[MACE-MPA-0 (machine-learned potential)] CaPb2Te3 (space group Immm, orthorhombic), with the lattice vectors of CaSn2Te3: Voigt–Reuss–Hill shear modulus = 23.42 GPa, VRH Young's modulus = 59.90 GPa, Poisson's ratio from the Hill-averaged bulk and shear moduli = 0.279, longitudinal acoustic velocity (polycrystalline average) = 3.310 km/s, polycrystalline transverse sound velocity = 1.832 km/s, θD from the mean sound velocity = 189.1 K
[PET-OMat-S (machine-learned potential)] K2MgZrSe3S (space group C2/m), C2/m order with 50% unlike pairs: Voigt–Reuss–Hill shear modulus = 23.10 GPa, VRH Young's modulus = 57.97 GPa, largest normal-mode wavenumber at the simulation cell's Brillouin-zone center = 277.2 cm-1, relative energy E_rel (reference: Pm ordering) = 11.42 meV per atom, Poisson's ratio from the Hill-averaged bulk and shear moduli = 0.255, longitudinal acoustic velocity (polycrystalline average) = 4.366 km/s
[Stillinger-Weber (force field)] CdZn6Te7 (space group R3m): Voigt–Reuss–Hill shear modulus = 20.25 GPa, VRH Young's modulus = 53.56 GPa, C11 = 81.79 GPa, C12 = 37.69 GPa, C13 = 33.99 GPa, C33 = 78.48 GPa
[PET-MAD-S 1.6 (machine-learned potential)] Pb5Ge4Si7 (space group Pm): Voigt–Reuss–Hill shear modulus = 21.52 GPa, VRH Young's modulus = 57.14 GPa, Poisson's ratio from the Hill-averaged bulk and shear moduli = 0.328, longitudinal acoustic velocity (polycrystalline average) = 3.740 km/s, polycrystalline transverse sound velocity = 1.893 km/s, θD from the mean sound velocity = 212.4 K
[PET-MAD-S 1.6+D3(BJ) (machine-learned potential)] Hf3S5Te (space group P31m, trigonal): Voigt–Reuss–Hill shear modulus = 22.31 GPa, VRH Young's modulus = 54.35 GPa, C11 = 124.9 GPa, C12 = 24.88 GPa, C13 = 7.86 GPa, C33 = 29.55 GPa
[MACE-MPA-0 (machine-learned potential)] EuNiGa6 (space group P4/mmm): Voigt–Reuss–Hill shear modulus = 34.68 GPa, VRH Young's modulus = 87.99 GPa, C11 = 106.7 GPa, C12 = 31.17 GPa, C13 = 45.73 GPa, C33 = 114.7 GPa
[SevenNet-l3i5 (machine-learned potential)] SrHfTeO6 (space group P312), on the lattice of SrPtTeO6: Voigt–Reuss–Hill shear modulus = 40.34 GPa, VRH Young's modulus = 106.7 GPa, C11 = 209.7 GPa, C12 = 117.6 GPa, C13 = 57.77 GPa, C33 = 104.0 GPa
[EAM (force field)] TiNi5 (space group F-43m, cubic): Voigt–Reuss–Hill shear modulus = 60.95 GPa, VRH Young's modulus = 158.8 GPa, C11 = 203.6 GPa, C12 = 98.92 GPa, C44 = 67.49 GPa, Poisson's ratio from the Hill-averaged bulk and shear moduli = 0.302
[MACE-MPA-0 (machine-learned potential)] TaAsTe (space group P4/nmm, tetragonal): Voigt–Reuss–Hill shear modulus = 14.68 GPa, VRH Young's modulus = 38.87 GPa, C11 = 105.4 GPa, C12 = 54.83 GPa, C13 = 9.12 GPa, C33 = 37.78 GPa
[MACE-MPA-0+D3(BJ) (machine-learned potential)] TeSbCl (space group P3m1, trigonal): Voigt–Reuss–Hill shear modulus = 9.37 GPa, VRH Young's modulus = 24.50 GPa, C11 = 47.26 GPa, C12 = 18.63 GPa, C13 = 11.67 GPa, C33 = 24.78 GPa
[r²SCAN] Fr2TiH6 (space group P-3m1, trigonal), with the lattice vectors of Fr2HfH6: Voigt–Reuss–Hill shear modulus = 6.44 GPa, VRH Young's modulus = 15.91 GPa, C11 = 25.87 GPa, C12 = 8.35 GPa, C13 = 4.00 GPa
[PET-MAD-S 1.6 (machine-learned potential)] TiTa3C2 (space group C2/m, monoclinic): Voigt–Reuss–Hill shear modulus = 116.0 GPa, VRH Young's modulus = 296.0 GPa, Poisson's ratio from the Hill-averaged bulk and shear moduli = 0.276, longitudinal acoustic velocity (polycrystalline average) = 5.483 km/s, polycrystalline transverse sound velocity = 3.049 km/s, θD from the mean sound velocity = 423.1 K
[SevenNet-l3i5 (machine-learned potential)] ordered Sn0.2Ge0.8Te (space group C2/m, monoclinic): Voigt–Reuss–Hill shear modulus = 30.64 GPa, VRH Young's modulus = 75.65 GPa, Poisson's ratio from the Hill-averaged bulk and shear moduli = 0.234, longitudinal acoustic velocity (polycrystalline average) = 3.793 km/s, polycrystalline transverse sound velocity = 2.234 km/s, θD from the mean sound velocity = 241.8 K
[SOGGA] Pb2SnS3 (space group Immm), started as Immm: Voigt–Reuss–Hill shear modulus = 33.22 GPa, VRH Young's modulus = 84.58 GPa, Poisson's ratio from the Hill-averaged bulk and shear moduli = 0.273, longitudinal acoustic velocity (polycrystalline average) = 3.877 km/s, polycrystalline transverse sound velocity = 2.166 km/s, θD from the mean sound velocity = 246.9 K
[PET-MAD-S 1.6 (machine-learned potential)] Zr6RuRh (space group I4/mmm, tetragonal): Voigt–Reuss–Hill shear modulus = 43.54 GPa, VRH Young's modulus = 113.9 GPa, C11 = 156.4 GPa, C12 = 81.54 GPa, C13 = 76.94 GPa, C33 = 118.5 GPa
[GGA-PBEsol] KLuTe2 (space group R-3m, rhombohedral): Voigt–Reuss–Hill shear modulus = 19.51 GPa, VRH Young's modulus = 48.44 GPa, C11 = 61.68 GPa, C12 = 16.11 GPa, C13 = 18.81 GPa